FeIr8 (I4/mmm); r²SCAN; total magnetic moment per atom: 0.2 μB/atom
Mg4MnSTe4 (I-4), (100) surface, 9.8 Å film; HSE06; total magnetic moment per atom: 0.5 μB/atom
PuOCl (P4/nmm), (100) surface, 3.9 Å film; r²SCAN; total magnetic moment per atom: 1.7 μB/atom
FeTi2O5 (No. 63), (001) face, 10.0 Å thick layer; HISS; total magnetic moment per atom: 0.5 μB/atom
HfCo2Ga5 (No. 139), (100) face, 9.8 Å thick layer; r²SCAN; total magnetic moment per atom: 0.1 μB/atom
TiNb2Mn3 (No. 123); r²SCAN; total magnetic moment per atom: 0.1 μB/atom
SmPdZn (No. 189); BEEF-vdW; total magnetic moment per atom: 2.0 μB/atom
EuCuOSe (No. 129); PBEsol; total magnetic moment per atom: 1.5 μB/atom
La3PdZn, (110)-cut slab, film thickness ~10 Å, plane indexed on the ordered lattice, Nd replacing the outermost La atoms; PBEsol; total magnetic moment per atom: 0.4 μB/atom
Cr2Ga2Se3S3 (No. 8); HSE06; total magnetic moment per atom: 0.6 μB/atom
Ru3CoAl4 (No. 139), (100) face, 4.2 Å thick layer; HSE06; total magnetic moment per atom: 0.3 μB/atom
LiCe2O3H (No. 71); r²SCAN; total magnetic moment per atom: 0.3 μB/atom
TaNb11, (001)-cut slab, thickness ~15 Å, Cr replacing the outermost Nb atoms; HSE06; total magnetic moment per atom: 0.5 μB/atom
MgMnCu2S4 (No. 121); r2SCAN+rVV10; total magnetic moment per atom: 0.4 μB/atom
HfRhAs, (10-10) film, about 11 Å thick (on the ordered crystal's own axes), with Cr for the outermost Hf; PBEsol; total magnetic moment per atom: 0.4 μB/atom
Rb2LiCrBr6 (No. 164); PBEsol+SOC; total magnetic moment per atom: 0.3 μB/atom